First-principles data

compound, space group, measured, theory, result
Y4BCF, R-3m, -, r²SCAN, density ρ 4.73 g/cc; formation energy with respect to competing phases 56 meV atom⁻¹; atomization energy per atom 5.59 eV/atom; D(EF) 0.31 per eV per atom
Ga2SeS, Pnma, -, r2SCAN+D4, density ρ 4.47 g/cc; formation energy with respect to competing phases 6 meV atom⁻¹
Cs2ZrSeCl4, Cmcm, -, r²SCAN, density ρ 3.22 g/cc; formation energy with respect to competing phases 20 meV atom⁻¹; atomization energy per atom 3.99 eV/atom
K2NaGaP2, Ibam, "density = 2.521 g/cm³ (orthorhombic, X-ray density)", r2SCAN+rVV10, density ρ 2.59 g/cc; formation energy with respect to competing phases -50 meV atom⁻¹; atomization energy per atom 2.79 eV/atom
KTa(BO3)2, R-3, -, r²SCAN, density ρ 4.47 g/cc; formation energy with respect to competing phases 10 meV atom⁻¹; atomization energy per atom 6.59 eV/atom
Nb2O5, Amm2, "Nb2O5 (phase not stated): density = 4.47 g/cm³, cohesive energy = 6.79 eV per atom", r²SCAN, density ρ 3.83 g/cc; atomization energy per atom 6.66 eV/atom
NaMgGa4, P-6m2, -, r²SCAN, density ρ 4.74 g/cc; formation energy with respect to competing phases 13 meV atom⁻¹; atomization energy per atom 2.53 eV/atom; D(EF) 0.25 per eV per atom
epsilon-NiIn, -, -, r²SCAN, density ρ 8.46 g/cc; formation energy with respect to competing phases -33 meV atom⁻¹; atomization energy per atom 3.75 eV/atom; D(EF) 0.42 per eV per atom
Zn7Al, R-3m, -, r²SCAN, density ρ 6.88 g/cc; atomization energy per atom 1.69 eV/atom; D(EF) 0.268 per eV per atom
LiBiS2, I41/amd, -, r2SCAN+rVV10, density ρ 5.46 g/cc; formation energy with respect to competing phases 13 meV atom⁻¹; atomization energy per atom 3.43 eV/atom
RbCdHfF7, Cmcm, -, r²SCAN, density ρ 5.28 g/cc; formation energy with respect to competing phases -4 meV atom⁻¹; atomization energy per atom 4.89 eV/atom
BaHgTe2, I4_1/amd, -, r2SCAN+rVV10, density ρ 6.63 g/cc; formation energy with respect to competing phases 151 meV atom⁻¹; atomization energy per atom 2.99 eV/atom